Computed values

Mo6MnSe8 (R-3) was studied in optB88-vdW, where its net magnetic moment equals 0.29 μB per atom.